Calculated properties

Compound  Space group  System  Theory  Remark  Result
2×2 In adatom structure of clean InN(0001)  -  neutral Sc atom on In's site, 1.30 nm² cell  HSE06-D3(BJ)//r²SCAN+rVV10  r2SCAN+rVV10 missed its lab check  E_seg, L5 → adatom position (negative if favorable) 3.58 eV; E_seg (atomic layer 5 → adatom-bearing site in layer 1, negative = favorable) 0.40 eV; segregation energy from the fifth atomic layer to a threefold top-layer site (negative if favourable) 0.29 eV; relative energy of the impurity in the third vs. the fifth atomic layer (negative if the third is more stable) -0.16 eV
hydroxylated hexagonal La2O3(0001), with 10.0 OH per nm²  -  B atom (in B2H6; bonded to 4 H) of reacted B2H6 (rearranged), coverage 0.83 per nm²  r²SCAN+rVV10  one of several forms of this termination; the surface is metastable, as it has a lower form; other products may be lower  shortest B–H bond 1.20 Å; longest B–H bond length 1.30 Å; height above the topmost non-hydrogen atom of the adsorbate-free surface 1.4 Å
Nb_4 on α-Al2O3(0001) with 15.3 μ-OH per nm² (hydroxylated surface)  -  lowest flat-lying form  r²SCAN+rVV10  may include a change of the surface itself  min. d(Nb–Nb), intracluster 2.31 Å; distance to the nearest surface O atom 2.28 Å; net Bader charge of the cluster 0.38 e; sum of the Hirshfeld spin moments of the cluster atoms 2.0 Bohr magnetons; cluster–substrate binding energy excluding the relaxation of the detached cluster (positive = bound) 2.91 eV
amorphous ternary oxide containing gallium and zinc in a mole ratio of 5 to 1  -  O atom (bonded to 2 Ga and 1 Zn; 2.98 Å from the defect) at interstitial H (charge -1; as a hydroxyl; nearest metals Ga at 2.3 Å, Ga at 2.3 Å, Zn at 3.0 Å, Ga at 3.0 Å and Ga at 3.1 Å)  HSE06 on r²SCAN geometries  such values missed their lab check; a learned potential made the glass; the structure isn't a minimum in HSE06; metals trap two of the electrons  ¹⁷O NMR quadrupolar coupling parameter C_Q 6.01 MHz
cubic InP  F-43m  complex of Cd substituting for In and a H interstitial (Cd_{In}–H_{i}), charge 0, C3v symmetry, local vibrational mode: the 2nd highest of 3 found about its light atoms, a bend or wag of H across its bond to P, 2-fold degenerate  r²SCAN  -  kinetic energy distribution (KED) fraction for the H atom in the defect 0.83; fraction of the mode's kinetic energy on a P atom 1.41 Å from the defect's H atom 0.14
H diffusion along the coherent interface of Ir(111) with Ru(0001)  -  matched at 1:1 surface cells, rotated by 0°, Ru strained by 0.5% and 0.5%  RPBE  the same calculation in r2SCAN missed its lab check; an idealized interface; the defect probably lies lower away from the interface  segregation energy from the energetically most favorable site in bulk iridium (negative if exothermic) -0.33 eV
gas-phase abstraction reaction of Ga(C2H5)3 with CH3 to give Ga(C2H4)(C2H5)2 and CH4  -  -  PW6B95-D3(BJ)//ωB97X-D3(BJ)  -  enthalpy change from reactants to products at 298 K -77.2 kJ mol⁻¹
the transition state of the gas-phase ligand exchange WOF4 + SiCl(CH3)3 → WOClF3 + SiF(CH3)3  -  singlet path  ωB97X-D3(BJ)  -  magnitude of the imaginary wavenumber 170 cm⁻¹; Hirshfeld fragment charge (first reactant) -0.15 e
(001)-oriented polar orthorhombic Hf0.5Zr0.5O2 (space group Pca2_1) between short-circuited (110)-oriented molybdenum electrodes  -  8 cation planes thick, ordered alloy, bcc Mo strained to fit the film, abrupt single-domain model, polarization counted from cubic fluorite, with Ti in place of the metal of the electrode's first plane at its top interface, at the top electrode  RPBE on r²SCAN+rVV10 geometries  the same calculation in r2SCAN+rVV10 missed its lab check; a band edge is near the Fermi level in r2SCAN+rVV10, so carriers may spill into the film; electrons in the film probably pin an interface's barrier; includes any change in the interface's bonding  ΔφBn on switching P from pointing toward the electrode to pointing away from it 0.65 eV
bare tetragonal SrTiO3(001), TiO2-ended  -  ordered monolayer of the alcohol C8H18O (R-OH → RO* + H*, R = octyl, H* on a surface anion), 3.3 molecules per nm², 1 per cell  optB88-vdW on rev-vdW-DF2 geometries  not checked against measurements  reaction energy per molecule relative to the uncoated surface and gas-phase molecules (negative = favorable) -2.35 eV
Ti at the Σ19 (331)[1-10] symmetric tilt grain boundary in fcc Cu  -  0.9 solute atoms per nm²  RPBE  the same calculation in r2SCAN missed its lab check  E_seg at the most stable site (reference: most stable site in bulk Cu, negative = bound) -0.29 eV
β-Ga2O3  -  Ti substituting for Ga (Ti_{Ga}), charge 0, spin 1/2, on the Ga site with 6 O at a mean 2.00 Å, about Cs symmetry  r²SCAN on HSE06 geometries  -  total net spin on gallium atoms 0.04 electrons; total net spin on oxygen atoms 0.09 electrons; total net spin on titanium atoms 0.87 electrons
cubic aluminum antimonide AlSb  F-43m  Co substituting for Al (Co_{Al}), charge -1, 3 unpaired electrons  r²SCAN  -  onsite force constant Φii of the cobalt atom along any direction 7.7 eV/Å²
splitting of an acac ligand from adsorbed Rh(acac)3, giving adsorbed Rh(acac)2 and co-adsorbed acac, on the rhodium (111) surface precovered with 3.8 CO per square nanometre  -  1.57 nm² cell, acac: acetylacetonate  harmonic transition-state theory on RPBE//rev-vdW-DF2  any barrier to entering the layer is left out; DFT didn't follow the whole path; may be too fast, as any rise to the separated fragments isn't counted  log10 of the unblocked reaction probability per gas-surface encounter at 300 °C (no blocking by the layer) -34.4
Mo interstitial in a-Al2SiO5  -  charge 0, mean over cells' lowest sites  HSE06 on r²SCAN geometries  not checked against measurements; a learned potential made the glass  solution energy relative to a free Mo atom -1.66 eV
the reaction (CH3)3CNH2* → CH3C(CH2)(CH3)NH2* + H* on Ru(0001) precovered with 11.8 F per nm²  -  1.02 nm² cell  harmonic transition-state theory on r²SCAN+rVV10//rev-vdW-DF2  the same calculation in rev-vdW-DF2 missed its lab check on clean surfaces' barriers; the barrier may be too high, as the path starts above the reactants' lowest state; any barrier to entering the layer is left out; may be too fast, as any rise to the separated fragments isn't counted  log10 of the unblocked reaction probability per gas-surface encounter at 300 °C (no blocking by the layer) 0.0
amorphous SiOCN with 11% H (modelled as Si40O40N18C10H14)  -  reaction Si-O + HBr → Si-Br + H-O of one molecule with one Si-O bond, at one 1.64 Å bond picked as typical, with the attacked Si bonded to 2 O and 2 C, and the leaving O to 2 Si at an angle of 120° to the bond  r²SCAN on r²SCAN+rVV10 geometries  not checked against measurements; the glass is a bond-switching model  E(pre-reaction complex) − E(empty glass) − E(free molecule) 1.23 eV
wurtzite AlN  P63mc  complex of Ca substituting for Al and Ti substituting for Al (Ca_{Al}–Ti_{Al}), charge +1, spin 1/2, about C1 symmetry, nucleus: Al with 4 N at 1.85 to 1.90 Å, 1.9 Å from the atom with the most spin, the higher in isotropic coupling's size of 2 such  DD-PBE0 on HSE06 geometries  -  ²⁷Al CQ 6.46 MHz; atomic spin population (Voronoi partitioning) -0.005 electrons
diamond-cubic Ge  Fd-3m  As on Ge's site next to a vacancy of Ge, at the measured lattice, charge 0, spin 1/2, about Cs symmetry, nucleus: Ge with 3 Ge at 2.47 to 2.55 Å, 3.52 Å from the atom with the most spin, mean of 2 alike  r²SCAN on HSE06 geometries  probably depends on the cell's size; sensitive to the k-mesh  atomic spin population (Voronoi partitioning) 0.042 electrons
amorphous ternary oxide containing indium and zinc in a mole ratio of 2 to 1  -  O atom (bonded to 3 In and 1 Zn at 2.01 to 2.30 Å), defect-free, quenched sample 4  r²SCAN  such values missed their lab check; a learned potential made the glass  ¹⁷O NMR quadrupolar coupling parameter C_Q 3.07 MHz; EFG asymmetry parameter η 0.44
a-InGaZnO4 cooled at a rate of 270 × 10¹² K/s  -  O atom (bonded to 1 Ga and 3 Zn; 3.04 Å from the defect) at two interstitial H from a split H2 (charge 0; as one H on metal and a hydroxyl; the metals nearest to either H are Zn at 1.7 Å, In at 2.1 Å, Zn at 2.5 Å, Zn at 2.5 Å and In at 2.7 Å)  LAK on r²SCAN geometries  such values missed their lab check; a learned potential made the glass  ¹⁷O NMR quadrupolar coupling parameter C_Q -2.01 MHz
C on O's site with added H near the interface of amorphous SiO2 on amorphous InGaZnO4  -  2.2 Å into the amorphous InGaZnO4 from interface 2  HISS  one site in one model; includes a wider rearrangement of the stack; an unsure charge correction; the passivant doesn't stay bonded at the defect; not checked against measurements  binding energy of H relative to a free H atom (positive if bound), charge state +4 before and after binding 1.03 eV; detachment energy of hydrogen as a free atom when the Fermi level lies at the valence band edge of amorphous InGaZnO4 5.69 eV; energy required to remove the H atom to a free atom, with the Fermi level at midgap of amorphous InGaZnO4 3.91 eV
SnO2 with an amorphous structure  -  reaction Sn-O + NH3 → Sn-NH2 + H-O of one molecule with one Sn-O bond, at one 2.06 Å bond picked as typical, with the attacked Sn bonded to 5 O, and the leaving O to 3 Sn at angles of 119° and 131° to the bond  r²SCAN on r²SCAN+rVV10 geometries  the same calculation in r2SCAN+rVV10 missed its lab check on reaction energies; a learned potential made the glass; other bonds change too; the search is unsure in glasses with a metal  reaction energy relative to the gas-phase molecule and the pristine glass (negative = exothermic) 2.34 eV
CH2CHNH2(ads) on Ni2Al3(10-11) with Al termination  -  -  detailed balance with unit sticking on r²SCAN+rVV10//rev-vdW-DF2  the same calculation in rev-vdW-DF2 missed its lab check on binding energies  log10 of the desorption rate constant in s⁻¹ at 200 °C -7.4; log10 of the desorption rate constant in s⁻¹ at 300 °C -2.9; log10 of the desorption rate constant in s⁻¹ at 400 °C 0.3